DFT results

crystal & functional & result \\
\hline
gas-phase silylation reaction MoOCl$_{4}$ + SiH$_{2}$Cl$_{2}$ → MoO(SiHCl$_{2}$)Cl$_{3}$ + HCl & ωB97X-D3(BJ) & Mo-Si distance (new bond, first product) 2.55 Å; Mayer bond order of the first product's new molybdenum–silicon bond 0.83; Hirshfeld charge of Mo in the first product 0.69 e; interatomic distance R(H-Cl) of the newly created bond in the second product 1.28 Å; Mayer bond order of the new H-Cl bond in the second product 0.99 \\
gas-phase silylation MoH2Cp2 + SiH2Cl2 → MoH(SiHCl2)Cp2 + H2 & ωB97X-D3(BJ) & Mo-Si distance (new bond, first product) 2.44 Å; Mayer bond order of the first product's new molybdenum–silicon bond 0.91; Hirshfeld charge of Mo in the first product 0.32 e; interatomic distance for the second product's new H-H bond 0.76 Å; H–H Mayer bond order (newly formed bond, second product) 1.00 \\
gas-phase silylation reaction MoF$_{6}$ + SiH$_{4}$ → Mo(SiH$_{3}$)F$_{5}$ + HF & ωB97X-D3(BJ) & Mo-Si distance (new bond, first product) 2.53 Å; Mayer bond order of the first product's new molybdenum–silicon bond 0.88; Hirshfeld charge of Mo in the first product 0.95 e; interatomic distance R(H-F) of the newly created bond in the second product 0.93 Å; Mayer bond order of the new H-F bond in the second product 0.97 \\
the gas-phase silylation MoOCl4 + Si2Cl6 → MoO(SiCl3)Cl3 + SiCl4 & ωB97X-D3(BJ) & Mo-Si distance (new bond, first product) 2.57 Å; Mayer bond order of the first product's new molybdenum–silicon bond 0.84; Hirshfeld charge of Mo in the first product 0.70 e; interatomic distance R(Si-Cl) of the newly created bond in the second product 2.02 Å; Mayer bond order of the new Si-Cl bond in the second product 1.25; Hirshfeld charge on Si in the second product 0.34 e \\